1. otherwise saturated H/Si(001)-(2×1) surface, reaction Ga(CH3)2* + H* → GaCH3* + CH4(g) (elimination from an adsorbed fragment; the group's CH3 leaves with the other site's H) at neighbouring atoms of two dimers in one row (Ge-Ga(CH3)2 and Ge-H), slab area 2.36 nm² per cell: r2SCAN+rVV10 (remark: not checked against measurements) activation energy Ea 1.58 eV, reverse barrier from the adsorbed products 1.60 eV
2. Si(100)-(2×1) slab fully H-capped at the dimers, one H per dimer atom, etch step Cl(g) → Cl (on its neighbour Si), with the surface's Si-Si parted (the first reaction of Cl• near the Si-Si back bond of (*Si)2(*SiH)SiCl), 1.18 nm^2 surface supercell: r2SCAN+rVV10 (remark: this method missed its lab check on barriers; a barrierless path may exist; another bond may react more easily; its electronic state is in doubt; semilocal DFT tends to lower or remove radicals' barriers; the etchant has already bound at the start; the path was followed in a higher electronic state; the saddle may be that of another motion) Ea from the initial state of the path 0.24 eV
3. InF3(01-12) slab, ligand transfer F* + SiCl4 → Cl* + SiFCl3, which hands Cl to a top In atom (originally bonded to 6 F; already with 2 Cl in place of as many F), 1.17 nm^2 surface supercell: rev-vdW-DF2//r2SCAN+rVV10 (remark: r2SCAN+rVV10 missed its lab check on barriers; a higher saddle may lie on the way; the saddle covers only a later part of the step) energy barrier from the adsorbed state 1.31 eV, transition state energy with respect to the separated reactants 0.99 eV, overall barrier including desorption (largest rise from any state to a later one) 1.31 eV
4. Ta3N5 glass, reaction Ta-N + H2 → Ta-H + H-N of one molecule with one Ta-N bond, one typical reaction site, bond length 2.15 Å, first shell of the attacked Ta: 6 N, of the leaving N: 4 Ta at 77°, 103° and 163° to the bond: rev-vdW-DF2 on r2SCAN+rVV10 geometries (remark: barely checked against measurements; a learned potential made the glass; other bonds change too; probably about 0.2 eV too low, to judge by coupled cluster on molecules; the search is unsure in glasses with a metal; the attacked bond doesn't fully break) reaction barrier measured from the molecule's most stable state beside the bond 0.15 eV
5. α-cristobalite SiO2(101) surface with 4.9 single silanol groups/nm², reaction O-H* + TiCp(NMe2)3 → O-Ti(C5H5)(NMe2)2* + HNMe2 (first ligand exchange), slab area 1.63 nm² per cell: r2SCAN+rVV10 (remark: this method missed its lab check on barriers; a barrierless path may exist; a higher saddle may lie on the way; the saddle covers only a later part of the step) forward barrier relative to the initial state of the path 0.25 eV, TS energy relative to isolated reactants -1.07 eV
6. clean TiN(111), Ti-terminated, etch step HF(g) → F (on 3 Ti) + H (on 3 Ti) (HF breaking its H-F bond), 0.93 nm^2 surface supercell: RPBE//r2SCAN+rVV10 (remark: not checked against measurements; its electronic state is in doubt; r2SCAN+rVV10's magnetism here may be an artefact) energy barrier from the adsorbed state 0.02 eV, transition state energy with respect to the separated reactants -0.17 eV, reverse reaction barrier 2.89 eV
7. bare (001) face of tetragonal-phase SrTiO3, terminated by a SrO plane, etch step F2(g) → 2 F (each on 2 Sr) (F2 breaking its F-F bond), 1.21 nm^2 surface supercell: r2SCAN+rVV10 (remark: not checked against measurements; a spin crossing wasn't calculated; no saddle was found) Ea from the initial state of the path 0.00 eV
8. fluorinated beta-Ga2O3(010), 11.6 F/nm², ligand transfer F* + CH3OH → OCH3* + HF, which hands OCH3 to a top Ga atom (originally bonded to 3 F and 2 O), 1.37 nm^2 surface supercell: HSE06-D3(BJ)//r2SCAN+rVV10 (remark: r2SCAN+rVV10 missed its lab check on barriers; the surface is metastable, as it has a lower form) energy barrier from the adsorbed state 1.18 eV, transition state energy with respect to the separated reactants -0.52 eV, reverse barrier from the adsorbed products 0.79 eV, overall barrier including desorption (largest rise from any state to a later one) 1.48 eV